Crystal	Symmetry	System	Functional	Result
MgZn3SeTe3	Pmm2	neutral Te vacancy (next to 4 Zn), 32-atom cell	HSE06	theoretical largest gap near E<sub>F</sub> 2.286 eV; theoretical energy separation between the highest filled and lowest empty states 2.286 eV
ScAl<sub>2</sub>B<sub>3</sub>N<sub>6</sub>	Cm, #8	-	PBEsol	G<sub>VRH</sub> 67.53 GPa; Young's modulus (Voigt–Reuss–Hill average) 183.9 GPa; ν<sub>VRH</sub> 0.362
HfSiC2	Pmc21	(010) surface, 18.6 Å film	HSE06	theoretical bandgap energy 1.0 eV
TaW<sub>3</sub>S<sub>5</sub>Se<sub>3</sub>	P1, #1	neutral missing Se atom (site 1 of 3), 24-site supercell	optB88-vdW	near-Fermi-level density of states (DOS, window half-width ≈ 0.4 eV) 0.330 states/eV per atom